DFT results

We ran r²SCAN+rVV10 on C$_{10}$H$_{7}$Br$_{2}$NO$_{2}$ (P$\bar{1}$) and found that its number of electrons in occupied 2p states per N atom is 3.5, its centre of gravity of the occupied N 2p states with respect to the top of the valence band is -6.19 eV, its number of electrons in occupied 4p states per Br atom is 5.0 and its centre of gravity of the occupied Br 4p states with respect to the top of the valence band is -2.70 eV. When KYbP$_{2}$O$_{7}$ (P2$_{1}$/c) is calculated with r2SCAN, the number of electrons in occupied 3p states per K atom is 6.0, the centre of gravity of the occupied K 3p states with respect to the top of the valence band is -11.72 eV, the number of electrons in occupied 5d states per Yb atom is 1.2, the centre of gravity of the occupied Yb 5d states with respect to the top of the valence band is -3.83 eV, the number of electrons in occupied 4f states per Yb atom is 13 and the centre of gravity of the occupied Yb 4f states with respect to the top of the valence band is -1.27 eV.